{"compound": "gas-phase reaction Al(CH3CH(CH3)O)(CH3)2 + Si(O)(OSiH3)2 → Al(OSi(OSiH3)2(OCH(CH3)2))(CH3)2", "system": "second reactant: a molecular model of a silanone, which is an Si=O; surface modeled: silica", "method": "ωB97X-D3(BJ)", "remark": "the new group bends back onto the metal, which a surface may not allow", "Hirshfeld charge on Al in the product [e]": 0.55, "Hirshfeld charge of the reaction-site Si atom in the product [e]": 0.59}
{"compound": "formation of Al(SiHF2)(CH3)2 from AlH(CH3)2 and SiF2 via gas-phase insertion", "method": "ωB97X-D3(BJ)", "Hirshfeld charge on Al in the product [e]": 0.52, "Hirshfeld charge on Si in the product [e]": 0.33}
{"compound": "the gas-phase reaction Al(CH3CH(CH3)O)(CH3)2 + cyclo[OSiH2OSiH2OSiH2OSiH2] → Al(OSiH2OSiH2OSiH2OSiH2CH3)(CH3CH(CH3)O)(CH3)", "system": "second reactant: a molecular model of a siloxane ring of four Si; surface modeled: silica", "method": "ωB97X-D3(BJ)", "remark": "the new group bends back onto the metal, which a surface may not allow", "Hirshfeld charge on Al in the product [e]": 0.52, "Hirshfeld charge of the reaction-site Si atom in the product [e]": 0.45}
{"compound": "gas-phase reaction Al(CH3CH(CH3)O)(CH3)2 + cyclo[CH2SiH2CH2SiH2] → Al(CH2SiH2CH2SiH2OCH(CH3)2)(CH3)2", "system": "second reactant: a molecular model of a carbosilane ring of two Si; surface modeled: a low-k organosilicate", "method": "ωB97X-D3(BJ)", "remark": "the new group bends back onto the metal, which a surface may not allow; the bond is only partly broken in the product", "Hirshfeld charge on Al in the product [e]": 0.43, "Hirshfeld charge of the reaction-site Si atom in the product [e]": 0.41}
{"compound": "formation of Al(SiH2Cl)(CH3)2 from Al(CH3)2Cl and SiH2 via gas-phase insertion", "method": "ωB97X-D3(BJ)", "Hirshfeld charge on Al in the product [e]": 0.51, "Hirshfeld charge on Si in the product [e]": 0.15}